{"formula": "In₃GaN₄(010) surface", "sg": "Cm", "case": "8.7 Å film", "xc": "DFT-r2SCAN", "calculated min. direct gap [eV]": 0.733}
{"formula": "Ta₂Nb₂As₃P", "sg": "P1", "xc": "PET-MAD-S 1.6 (machine-learned potential)", "cell volume per atom [Å^3/atom]": 17.1}
{"formula": "YIn₃N₄", "sg": "Cmmm", "xc": "DFT-PBE", "cell volume per atom [Å^3/atom]": 13.5}
{"formula": "Ag2LiCl2Br", "sg": "P3m1", "case": "(11-20) surface, 5.8 Å film", "xc": "DFT-HSE06", "calculated min. direct gap [eV]": 3.279}
{"formula": "Li₂ClBr(110) surface", "sg": "P4/mmm", "case": "5.3 Å film", "xc": "DFT-PBE", "EA [eV]": 1.67}
{"formula": "In₂Ga₂P₂SbAs", "sg": "Pm", "xc": "PET-MAD-S 1.6+D3(BJ) (machine-learned potential)", "cell volume per atom [Å^3/atom]": 25.2}
{"formula": "HfZr₃O₈", "sg": "Pmm2", "case": "bismuth dopant on a zirconium site (site 2 of 2), 1 in 6", "xc": "DFT-PBE", "remark": "doubtful: it includes the strain energy of another functional's geometry", "substitutional energy [eV]": 8.09}
{"formula": "rock-salt TiN", "sg": "Fm-3m", "case": "(001) surface, 8.4 Å film", "xc": "DFT (LDA)", "E_vac − E_F [eV]": 3.11, "experiment": "TiN (Fm-3m): work function = 4.6 eV"}
{"formula": "BiSeCl", "sg": "Pnma", "case": "neutral Cl vacancy, 24-atom cell", "xc": "DFT-PBEsol", "mean radial displacement of the defect's first coordination shell (positive outward) [Å]": -0.146, "maximum displacement of a host atom from its unrelaxed position [Å]": 0.324}
{"formula": "layered LiTiO₂(112̄0) surface", "case": "8.6 Å film", "xc": "DFT-r2SCAN", "surface energy [J/m²]": 1.67}
{"formula": "LaRhGe₃", "sg": "I4mm", "xc": "PET-OMat-S (machine-learned potential)", "ΔH_f [eV/atom]": -0.76}
{"formula": "K₂PdBr₃Cl", "sg": "Amm2", "xc": "PET-MAD-S 1.6 (machine-learned potential)", "formation energy referenced to the P4/mmm phases of K₂PdBr₄ and K₂PdCl₄ [meV/atom]": -0.293}
{"formula": "rock-salt ScN(110) surface", "case": "4.7 Å film", "xc": "DFT-PBE", "remark": "doubtful: it includes the strain energy of another functional's geometry", "surface energy [J/m²]": 3.00}
{"formula": "ζ′-Au₅Sn", "case": "cadmium dopant on a tin site, 1 in 4", "xc": "DFT-PBE", "remark": "doubtful", "density of electronic states g(E) within roughly 0.4 eV on either side of the Fermi level [states/eV per atom]": 0.318}
{"formula": "CdZnMo₂O₈", "sg": "P2", "xc": "PBE0@PBE", "calculated electronic band gap [eV]": 4.72}
{"formula": "zinc-blende ZnS", "sg": "F-43m", "xc": "DFT-PBE", "remark": "doubtful: it includes the strain energy of another functional's geometry", "ΔH_f [eV/atom]": -0.80, "experiment": "formation enthalpy = -202.92 kJ/mol (sphalerite, 298.15 K)"}
{"formula": "nickeline (NiAs)", "sg": "P6₃/mmc", "case": "neutral antisite arsenic on the nickel sublattice, 32-atom cell, Ni-rich", "xc": "SevenNet-l3i5 (machine-learned potential)", "formation energy E_f [eV]": 1.96}
{"formula": "Si₂Se₃S", "sg": "C2", "xc": "HSE06@PBE", "calculated electronic band gap [eV]": 3.26}
{"formula": "Ba2HfZrS6", "sg": "P21/c", "xc": "rev-vdW-DF2", "remark": "doubtful: it includes the strain energy of another functional's geometry", "formation energy referenced to the Pnma phases of BaZrS₃ and BaHfS₃ [meV/atom]": -0.577}
{"formula": "GeSi₅C₅Sn", "sg": "Cm", "case": "antimony dopant on a silicon site (next to 3 C), 1 in 15", "xc": "DFT-PBE", "calculated ε(lowest unoccupied) − ε(highest occupied) [eV]": 0.000}
{"formula": "InGa₂AlO₆", "sg": "Cm", "case": "neutral gallium monovacancy (site 1 of 2), 30-atom cell", "xc": "DFT-PBEsol", "calculated widest band gap in the vicinity of the Fermi level [eV]": 1.867, "calculated ε(lowest unoccupied) − ε(highest occupied) [eV]": 0.048}
{"formula": "Mo₂CuNiAl₈", "sg": "P4/mmm", "case": "neutral antisite copper on the molybdenum sublattice (next to 8 Al and 2 Cu), 24-atom cell, from the pure elements", "xc": "DFT (LDA)", "remark": "doubtful: it includes the strain energy of another functional's geometry", "formation energy E_f [eV]": 2.14}
{"formula": "KH2PO3S", "sg": "Cm", "case": "neutral H vacancy, 32-atom cell", "xc": "DFT-PBEsol", "total spin moment per cell [μ_B]": 1, "largest on-site spin moment [μ_B]": 0.251}
{"formula": "GaAl₃S₆(010) surface", "sg": "Cm", "case": "5.4 Å film", "xc": "DFT-PBEsol", "EA [eV]": 4.18}
{"formula": "ZnSiO₃", "sg": "C2/m", "case": "neutral silicon monovacancy, 30-atom cell, from the pure elements", "xc": "r²SCAN+rVV10", "remark": "doubtful: it includes the strain energy of another functional's geometry", "formation energy E_f [eV]": 13.84}
{"formula": "Ca₃S₂Se", "sg": "P6̄m2", "xc": "HSE06@PBE", "calculated min. direct gap [eV]": 3.758}
{"formula": "CdHgZn₃S₅(112̄0) surface", "sg": "R3m", "case": "3.9 Å film", "xc": "DFT-PBEsol", "mean nearest-neighbour distance [Å]": 2.300, "film thickness (nucleus to nucleus) [Å]": 2.625, "minimum interatomic distance [Å]": 2.236}
{"formula": "corundum-type Ga₂O₃(0001) surface", "case": "6.8 Å film", "xc": "PW91", "remark": "doubtful: it includes the strain energy of another functional's geometry", "surface energy [J/m²]": 1.11}
{"formula": "TaWO4", "sg": "Cmmm", "case": "(010) surface, 3.6 Å film", "xc": "DFT-PBE", "surface energy [J/m²]": 1.31}
{"formula": "Al₅InTe₃Se₃", "case": "2D form", "xc": "HSE06@PBE", "remark": "doubtful", "EA [eV]": 3.32}
{"formula": "K₅Ca₂P₃", "sg": "I4/mmm", "xc": "DFT-PBE", "ΔH_f [eV/atom]": -0.52}
{"formula": "Y₂In(101̄0) surface", "sg": "P6₃/mmc", "case": "9.2 Å film", "xc": "DFT-PBE", "E_vac − E_F [eV]": 2.98}